## Ni2CoTi3(PO4)6 [P1]
r2SCAN+U results
mean Ni Bader volume: 10.3 Å3
mean Co Bader volume: 8.8 Å3
mean Ti Bader volume: 6.8 Å3
mean P Bader volume: 2.8 Å3
mean O Bader volume: 15.0 Å3

## SrPt12B6 [R-3m]
r²SCAN results
5d-projected electron count per Pt site in the occupied bands: 8.9
Pt 5d-band center vs. E_F (occupied states): -3.95 eV
2p-projected electron count per B site in the occupied bands: 2.5
B 2p-band center vs. E_F (occupied states): -5.31 eV

## Cs2HoLuS4 [P-3m1]
r2SCAN+rVV10 shifted to the HSE06 gap results
long-wavelength refractive index: 2.19
electronic contribution to the dielectric constant: 4.80
refractive index n (λ = 589 nm): 2.28
static electronic birefringence: 0.045
Δn at 589 nm: 0.056
constringence: 17

## ZrTeS [C2/m]
r2SCAN+rVV10 results
volume-normalised absorption cross-section of a small spherical particle in water over 400–700 nm: 17 μm²/μm³
volume-normalised absorption cross-section of a small spherical particle in water over 700–1350 nm: 2.4 μm²/μm³

## NaPuW2O8 [I-4]
r2SCAN+U results
d_NN(W–O): 1.79 Å
d_NN(Pu–O): 2.44 Å
d_NN(Na–O): 2.49 Å

## AcNiSn2 [Cmcm]
r²SCAN results
Ac 6d contribution to N(E_F) in states per eV per Ac atom: 0.49
Ac 5f contribution to N(E_F) in states per eV per Ac atom: 0.090
Ni 3d contribution to N(E_F) in states per eV per Ni atom: 0.57
Sn 5s contribution to N(E_F) in states per eV per Sn atom: 0.037
Sn 5p contribution to N(E_F) in states per eV per Sn atom: 0.25

## SrBiO3 [R-3]
r²SCAN results
E_form: -1.90 eV per atom

## KNiIrF6 [Imma]
r2SCAN+U results
E above hull: 61 meV/atom
theoretical density: 5.01 g/cc
formation energy with SOC: -2.174 eV per atom